Calculated properties

compound; space group; system; method; calculated electronic band gap [eV]
Mg4Mo3N8W; Imm2, orthorhombic; -1% biaxial strain parallel to (001); PBEsol; 0.64